DFT results

According to PBEsol+SOC, erbium dialuminide (space group P6/mmm) has a magnetization M of 0.78 μB/atom. In the lab, ErAl2 (C15, Fd-3m) shows a saturation moment per atom of 2.37 μB.
According to mTASK, In3P2As (space group P3m1) has a calculated VBM–CBM gap of 1.30 eV.
At the HSE06 hybrid DFT level, MoAu3 (space group Pmmn) shows an average DOS within approximately ±0.2 eV of the Fermi level of 0.426 states/eV per atom, a spin polarization near E_F of 19.61 % and a highest spin moment of any atom of 2.738 Bohr magnetons.
According to DFT (PBEsol), InAl2P3 (space group Immm) has a cell volume per atom of 17.5 Å3/atom.
According to HSE06 hybrid DFT, KNa2As (space group Fm-3m) has a formation energy of -0.43 eV/atom.
According to HSE06 hybrid DFT, W2Au3Zn (space group P4/mmm) (remark: doubtful: it includes the strain energy of another functional's geometry) has a formation energy of 0.33 eV/atom.
At the DFT-LDA level, K2SnHfTe2Se2 (space group P2/m) (remark: doubtful: it includes the strain energy of another functional's geometry) shows a formation energy of -0.93 eV/atom.
According to DFT-LDA, Pb2ZrTiO6 (space group Cm) (-3% biaxial strain in the (010) plane) has a strain energy E_s of 19.46 meV per atom and a mean in-plane normal stress in the tension-positive convention of -7.949 GPa.